[GGA-PBE] BeCuS2 (space group I-42d): shear modulus = 20 GPa, Young's modulus = 55 GPa
[r²SCAN] Cd2Au4Ca (space group I4/mmm): shear modulus = 26 GPa, Young's modulus = 71 GPa
[r²SCAN] RuCoLaAs2 (space group Cccm): shear modulus = 50 GPa, Young's modulus = 131 GPa
[r²SCAN] delafossite CoAgO2 (space group R-3m): shear modulus = 58 GPa, Young's modulus = 158 GPa